First-principles data

rutile O2Ru / DFT-PBEsol / E_form -1.2 eV per atom [observed: formation enthalpy -305 kJ/mol (tetragonal, 298 K)]